Computed values

compound	case	method	remark	shift in mean XPS binding energy difference (O 1s − In 3d), referenced to crystalline In2O3 [eV]	avg. O 1s − Ga 2p BE separation shift (sample minus β-Ga2O3 crystal) [eV]	shift in mean XPS binding energy difference (O 1s − Zn 2p), referenced to crystalline ZnO [eV]
In-Ga-Zn oxide (amorphous, 10:1:1 metal atomic ratio)	defect-free, quenched sample 7	HSE06 ΔSCF on r²SCAN geometries	such values missed their lab check; a learned potential made the glass	-0.03	-0.39	-0.65